First-principles data

DFT (PBEsol) run on ordered PdGe0.5Si0.5 (space group Pmn21), (100)-oriented surface, film thickness 6.9 Å finished: density of states within about 0.2 eV of the Fermi level = 0.368 states/eV per atom
r²SCAN+rVV10 run on Hf4C3N (space group Pm-3m) finished: calculated band gap = 0.0 eV
DFT (PBE) run on FeB-type hafnium monosilicide, (001)-oriented surface, film thickness 10.5 Å finished: work function = 4.0 eV
DFT-LDA run on Si2GeN4 (space group P21/m), neutral N vacancy (site 2 of 4), 28-atom cell (remark: doubtful) finished: net spin moment of the cell = 0.275 μB, largest spin moment on one atom = 0.039 μB